Computed values

| compound | space group | method | result |
|---|---|---|---|
| IrO2 | P42/mnm | r²SCAN | Vzz(Ir) -13.9 ×10²¹ V/m²; Ir quadrupolar asymmetry parameter ηQ 0.72; magnitude of e²qQ/h at the Ir site 274 MHz; maximum iridium nuclear quadrupole resonance (NQR) frequency 148 MHz |
| IrO3 | P6322 | r²SCAN | Vzz(Ir) 10.1 ×10²¹ V/m²; Ir quadrupolar asymmetry parameter ηQ 0.00; magnitude of e²qQ/h at the Ir site 200 MHz; maximum iridium nuclear quadrupole resonance (NQR) frequency 100 MHz |
| Al3AuPd5 | P6_3/mcm, No. 193 | r²SCAN | Vzz(Au) -14.8 ×10²¹ V/m²; Au quadrupolar asymmetry parameter ηQ 0.00; magnitude of e²qQ/h at the Au site 196 MHz; maximum gold nuclear quadrupole resonance (NQR) frequency 98.0 MHz |
| ZnPt2NiSc2 | Ibam, No. 72 | r²SCAN | Vzz(Pt) -15.4 ×10²¹ V/m²; Pt quadrupolar asymmetry parameter ηQ 0.21 |
| Al4CuPtBa2 | Amm2, No. 38 | r²SCAN | Vzz(Pt) 21.0 ×10²¹ V/m²; Pt quadrupolar asymmetry parameter ηQ 0.51; Vzz(Cu) -1.46 ×10²¹ V/m² |
| C7H6HgI2N2 | P2_1/c, No. 14 | r2SCAN+rVV10 | Vzz(Hg) 34.4 ×10²¹ V/m²; Hg quadrupolar asymmetry parameter ηQ 0.55; magnitude of e²qQ/h at the Hg site 322 MHz; maximum mercury nuclear quadrupole resonance (NQR) frequency 169 MHz |
| GaPt6Co | P4/mmm, No. 123 | r²SCAN | Vzz(Ga) 0.11 ×10²¹ V/m² |
| NaAu(CN3S2)2·3H2O | P-1, No. 2 | r2SCAN+rVV10 | Vzz(Na) -0.39 ×10²¹ V/m²; Vzz(Au) -51.9 ×10²¹ V/m²; Au quadrupolar asymmetry parameter ηQ 0.25 |
| Al2AuBaGe | I4mm, No. 107 | r²SCAN | Vzz(Au) 4.52 ×10²¹ V/m²; Au quadrupolar asymmetry parameter ηQ 0.00 |
| PtPdLaSr | Amm2, No. 38 | r²SCAN | Vzz(Pt) 18.2 ×10²¹ V/m²; Pt quadrupolar asymmetry parameter ηQ 0.81 |
| Ga2AuIrLa | P4/nmm, No. 129 | r²SCAN | Vzz(Ir) -7.34 ×10²¹ V/m²; Ir quadrupolar asymmetry parameter ηQ 0.00 |
| AuRb6Br3Cl2 | C2/m, No. 12 | r2SCAN+rVV10 | Vzz(Au) 1.30 ×10²¹ V/m²; Au quadrupolar asymmetry parameter ηQ 0.50; magnitude of e²qQ/h at the Au site 17.2 MHz; maximum gold nuclear quadrupole resonance (NQR) frequency 8.96 MHz |